Computed values

| Compound | Space group | Case | Method | Remark | Energy relative to the ferromagnetic start [meV per Mn atom] |
|---|---|---|---|---|---|
| Mn3Si4 | No. 139 | spin-unpolarized | MS-B86bl | doubtful: it includes the strain energy of another functional's geometry | 16.01 |
| Al3Mn4Hf2 | No. 164 | spin-unpolarized | RPA@PBEsol | doubtful: it includes the strain energy of another functional's geometry | 98.12 |
| GaInMn2La6S14 | No. 143 | spin-unpolarized | r2SCAN+rVV10 | - | 1925 |
| AlMnLa3S7 | No. 173 | ferromagnetic (0001) sheets with alternating magnetization | LDA+U | doubtful: it includes the strain energy of another functional's geometry | -100.8 |
| Al3PdMn2 | No. 123 | spin-unpolarized | r2SCAN meta-GGA | doubtful: it includes the strain energy of another functional's geometry | 700.3 |
| MnNa2F6 | No. 162 | ferromagnetic (11-20) sheets with alternating magnetization | TM | doubtful: it includes the strain energy of another functional's geometry | -3.16 |